formula; functional; result
I41/amd Mo2N(001) on I41/amd Mg2NF(001), fit 2; r²SCAN+rVV10; "shortest distance across 2.38 Å; interface dipole 1.28 eV"
tantalum nitride (11-20) [P-62m] with a tin(110) [I4_1/amd] overlayer, lattice match 3; r²SCAN+rVV10; shortest distance across 2.16 Å
HZO(001) [P-1] [baddeleyite (001)] with a scandium monosulfide (100) [Fm-3m] overlayer; r²SCAN+rVV10; "shortest distance across 2.06 Å; interface dipole -0.521 eV"
indium arsenide (110) [F-43m] with a zirconium disilicide (010) [Cmcm] overlayer; r²SCAN+rVV10; "shortest distance across 2.58 Å; interface dipole -1.19 eV"